Computed values

According to DFT-PBE, ordered CoSi₀.₂₅Ge₀.₇₅ in R3, #146 ((0001) plane strained biaxially by +3%, remaining dimensions unchanged) has an E_strained − E_unstrained of 24.19 meV per atom and an average in-plane stress (tensile positive) of 9.779 GPa.

According to DFT-HSE06, an ultrathin sheet of MoSe₂ (strained -1.5% along both in-plane axes) has a calculated E_gap of 2.08 eV.

At the DFT-r2SCAN level, K₄ZnP₂ in R3̄m, #166 shows a calculated E_gap of 1.34 eV.

At the DFT-PBEsol level, Au₂AgSn in Amm2, #38 (+1.5% uniaxial deformation along [001]) shows a maximum first-shell bond length around gold of 3.126 Å and a mean transverse strain ε_trans of -0.651 %.

At the HSE06@PBE level, defect chalcopyrite CdGa₂S₄ shows a calculated minimum direct band gap of 3.272 eV. Experiment gives it a smallest direct gap of 3.25 eV (thiogallate, 300 K, forbidden transition, optical).

According to DFT-r2SCAN, alpha-quartz SiO₂ ((0001) plane strained biaxially by +1.5%, remaining dimensions unchanged) has an effective mass of electrons of 0.50 m0. As measured, SiO2 (amorphous) has an electron mass of 0.5 m_e (film, tunnelling effective mass, thermally grown thin oxide, Fowler-Nordheim tunnelling).

According to PET-OMat-S (machine-learned potential), AuInO₂ in P6₃/mmc, #194 (-2.4% uniaxial deformation along [112̄0]) has an E_strained − E_unstrained of 3.093 meV per atom and a uniaxial tensile stress (negative in compression) of -2.704 GPa.

According to vdW-DF, TaMoP₂Cl₂ in P6̄m2, #187 (2 GPa) has an electronic density of states near the Fermi level (within about 0.2 eV) of 0.704 states/eV per atom.

At the DFT-PBEsol level, B4NPAs2 in R3m shows a ΔH_f of -0.01 eV/atom.

According to DFT-PBE, MgFe2O4 in Fd-3m (on the lattice of MnFe2O4) has an avg. NN distance r_NN of 1.987 Å and an average of the 4 shortest interatomic distances from the Mg site of 1.968 Å.

At the DFT-PBEsol level, InAl₅N₆ in P3m1, #156 shows a mean atomic volume of 11.3 Å^3/atom.

According to DFT-PBE, Ba₃ZrTi₂O₉ in Pmm2, #25 (+3.6% equibiaxial strain in (001)) has an E_strained − E_unstrained of 29.08 meV per atom and an average in-plane stress (tensile positive) of 8.981 GPa.

At the DFT-PBE level, Ta₂Ag in P3̄m1, #164 shows an elastic stiffness constant C13 of 91.42 GPa, an elastic stiffness constant C33 of 391.6 GPa, an elastic stiffness constant C44 of 28.14 GPa, an orientationally averaged unscreened plasma frequency of 5.990 eV, a bare in-plane plasma frequency ω_p,ab of 4.166 eV and a c-axis unscreened plasma energy of 8.541 eV.

At the DFT-PBEsol level, Co5Pt3Pd2 in P2/m (spins alternating (010) planes) shows a net spin moment of 0.00 μB per atom.

According to DFT-PBE, Nb5Co4P4 in I4/m has a highest spin moment of any atom of 0.000 μB.

According to DFT-PBEsol, hcp Ir in P6₃/mmc, #194 (+1% equibiaxial strain in (0001)) has an electronic density of states near the Fermi level (within about 0.2 eV) of 1.207 states/eV per atom and an average in-plane stress (tensile positive) of 6.569 GPa.